Calculated properties

(101) surface of α-cristobalite SiO₂ with 4.9 Q³ silanols/nm², loss peak (mostly the O-H stretch of weakly hydrogen-bonded OH bonded to Si; the lower in wavenumber of 2 such) in the infrared difference spectrum (after less before, reacting groups only, field normal to the surface, 20 cm-1 line width) of the step O-HfI3* + H2O → O-HfI2(OH)* + HI (earlier: HfI4 binds at O-H and loses I as HI), 1.6 nm² cell | r2SCAN+rVV10 (remark: such values missed their lab check in r2SCAN+rVV10; the product may have lower forms) | harmonic frequency ω 3712 cm^-1
V_O with 2 N substituted for 2 adjacent O near the amorphous SiO₂/amorphous InGaZnO₄ interface (model 2), 1.3 Å into the amorphous InGaZnO4 from interface 2 | HISS (remark: one site in one model; a metastable level in HSE06; a nearby site is lower; a lower state of another sort isn't counted; the defect moves or rebonds away from this site; includes a wider rearrangement of the stack; an unsure charge correction; a broken-symmetry spin state; the same calculation in HSE06 missed its lab check) | Et − Ev (+5/+4), a-InGaZnO₄ 2.52 eV | Et − Ev (+4/+3), a-InGaZnO₄ 2.34 eV
bare, unpassivated amorphous Al₂O₃, surface O atom (bonded to 2 Al, and to In of the adsorbate; 0.1 Å above the adsorbate-free surface's top heavy atom) beside reacted InMe3 (split into C2H6In (on O) and CH3 (on Al)), coverage 0.90 per nm² | r2SCAN on r2SCAN+rVV10 geometries (remark: one small patch, and a learned potential made the glass; other products may be lower) | Bader effective charge of oxygen in the ground state -1.57 e | q_Bader(O) with the core hole (hole charge included) -0.91 e
reaction Rh(CH2CHCHCH2)(Cp)* + H* → Rh(CH2CHCHCH2)* + CpH* on Rh(100) | r2SCAN+rVV10//rev-vdW-DF2 (remark: this method puts whole depositions too far uphill; an adsorbate's ring lies on the surface, and has nearly left its metal) | reaction energy with each species adsorbed separately 0.08 eV
indium gallium zinc oxide (R3m), P_In, ordered model, charge +2 | r2SCAN + T-matrix (remark: not checked against measurements; the defect's scattering is probably a little low; a charged defect's resonance can depend on the cell's size; the real, disordered material conducts heat much less well) | lowest resonant phonon-scattering frequency, sharp or broad, from the scattering phase shifts 2.4 THz
hafnia (Pca2₁), Al_Hf-N_O pair, charge -1, spin 1/2, on the O site with 3 Hf at a mean 2.10 Å, about C1 symmetry, nucleus: N with 1 Al at 1.97 Å and 2 Hf at 2.22 to 2.23 Å, part of the defect and with the most spin | PBEsol on HSE06 geometries (remark: the electron may be partly the host's own) | isotropic hyperfine parameter A_iso of ¹⁴N 18.4 MHz | ¹⁴N dipolar HFCC A_dip (A∥ = A_iso + 2A_dip) 34.8 MHz | e²Qq/h (¹⁴N) 5.39 MHz | net spin within the atom's Voronoi cell 0.797 electrons
amorphous HfAl2O5, one Ar atom, at one cell's lowest site, centred 0.74 Å from the nearest atom of the undisturbed glass, closest contact Ar to O 2.59 Å, at rest | r2SCAN+rVV10 (remark: a learned potential made the glass; bonds of the glass change; counted from a lower form of the glass) | q_Bader(Ar) -0.01 e | maximum host-atom displacement 1.99 Å | glass deformation energy E_def 1.18 eV
diffusion of the N self-interstitial along the (10-13) twin boundary in WC-type TaN | RPBE (remark: not checked against measurements) | Em along [12̄10] 1.13 eV | Em along [303̄2̄] 4.09 eV | minimum migration barrier over directions, relative to the bulk value -1.29 eV | migration barrier in the easiest direction minus the bulk's, plus the segregation energy -5.38 eV